{"compound": "triclinic NbTiO4", "space_group": "P-1", "method": "r²SCAN+U", "Bader partial charge averaged over Ti sites [e]": 2.12, "Bader partial charge averaged over Nb sites [e]": 2.87, "Bader partial charge averaged over O sites [e]": -1.25}
{"compound": "thortveitite-type dicalcium diarsenate", "method": "r²SCAN", "effective mass m_n* for electrons 32° away from the a axis [mₑ]": 0.42, "electron effective mass at 32° from c* [mₑ]": 0.61, "b-axis electron effective mass [mₑ]": 0.62}
{"compound": "tetragonal Ga2Co2Sr", "space_group": "I4/mmm", "method": "r²SCAN", "average QTAIM atomic volume of Sr [Å³]": 18.5, "average QTAIM atomic volume of Co [Å³]": 16.5, "average QTAIM atomic volume of Ga [Å³]": 20.2}
{"compound": "tetragonal Rh2CeSi2", "space_group": "I4/mmm", "method": "r²SCAN", "Fermi-level DOS projected onto Ce 5d orbitals (per eV per Ce atom)": 0.53, "Fermi-level DOS projected onto Ce 4f orbitals (per eV per Ce atom)": 1.40, "Fermi-level DOS projected onto Rh 4d orbitals (per eV per Rh atom)": 0.42, "Fermi-level DOS projected onto Si 3p orbitals (per eV per Si atom)": 0.19}
{"compound": "orthorhombic PdZrMg2", "space_group": "Cmcm", "method": "r²SCAN", "Fermi-level DOS projected onto Zr 4d orbitals (per eV per Zr atom)": 1.38, "Fermi-level DOS projected onto Pd 4d orbitals (per eV per Pd atom)": 0.12}
{"compound": "rhombohedral Sn2CuTeS3", "space_group": "R-3m", "method": "r²SCAN+rVV10 shifted to the HSE06 gap", "static index of refraction (electronic only)": 3.31, "ε_∞": 10.9, "optical constant n at 589 nm": 3.40, "birefringence in the long-wavelength limit": 0.232, "birefringence value (Δn) at λ = 589 nm": 0.147, "optical absorption edge at 1 μm⁻¹ (direct transitions only) [eV]": 1.16}
{"compound": "rhombohedral AuCoSe2", "space_group": "R-3m", "method": "HSE06", "theoretical minimum direct energy gap [eV]": 2.20, "theoretical electronic band gap E_g with SOC included [eV]": 0.36, "theoretical SOC-corrected minimum direct gap [eV]": 2.18}
{"compound": "Sc3Zr4TaN8", "space_group": "R-3m", "method": "r²SCAN", "rigidity modulus [GPa]": 173, "Young's modulus [GPa]": 422, "transverse contraction ratio": 0.22, "ρ_calc [g cm⁻³]": 7.13, "bulk modulus under hydrostatic loading [GPa]": 255, "universal anisotropy index A^U": 0.12}
{"compound": "cubic Hf6CoBr15", "space_group": "Im-3m", "method": "r²SCAN+rVV10", "Bader partial charge averaged over Co sites [e]": -2.48, "Bader partial charge averaged over Hf sites [e]": 1.98, "Bader partial charge averaged over Br sites [e]": -0.63}
{"compound": "tetragonal Sn4AlAg3Ca2", "space_group": "P-4m2", "method": "r²SCAN", "unscreened Drude plasma frequency ħω_p [eV]": 4.66, "minimum unscreened plasma energy over polarizations [eV]": 1.33, "ħω of the lowest plasmon [eV]": 12.24, "total solar absorptance of an opaque surface [%]": 43, "visible transmittance T_vis at a film thickness of 10 nm [%]": 21, "spectral width of the hyperbolic regime [eV]": 0.76}
{"compound": "tetragonal SnBa2CsS4Cl", "space_group": "I4/mcm", "method": "r²SCAN+rVV10", "B/G": 1.61, "longitudinal acoustic velocity [km s⁻¹]": 3.89, "transverse speed of sound [km s⁻¹]": 2.27, "v_m [km s⁻¹]": 2.52, "characteristic Debye temperature Θ [K]": 241, "κ_ph,min [W m⁻¹ K⁻¹]": 0.49}
{"compound": "monoclinic Pt2Pd8Ni", "space_group": "C2/m", "method": "r²SCAN", "average QTAIM atomic volume of Ni [Å³]": 11.2, "average QTAIM atomic volume of Pd [Å³]": 14.7, "average QTAIM atomic volume of Pt [Å³]": 16.5}
{"compound": "monoclinic Pb4O2SCl2", "space_group": "C2/m", "method": "r²SCAN+rVV10", "hole density-of-states effective mass [mₑ]": 1.2, "N_V (300 K) [per cm³]": 3.4e+19, "energy separation ΔE to the next valence band [eV]": 0.79}
{"compound": "Ba4Pd2O", "space_group": "I4/mmm", "method": "r²SCAN", "average volume per atom [Å3/atom]": 32.1}
{"compound": "trigonal RhAgNaCl6", "space_group": "P-31c", "method": "r²SCAN", "electric field gradient (EFG) V_zz at rhodium nuclei [×10²¹ V/m²]": -2.18, "asymmetry parameter of the electric field gradient at Rh": 0.00, "electric field gradient (EFG) V_zz at chlorine nuclei [×10²¹ V/m²]": 21.0, "asymmetry parameter of the electric field gradient at Cl": 0.36, "abs(C_Q) for Cl [MHz]": 41.4, "highest Cl NQR frequency [MHz]": 21.1}
{"compound": "trigonal Zr9C4O2", "space_group": "P-3c1", "method": "r²SCAN", "ΔE_f [eV atom⁻¹]": -1.28}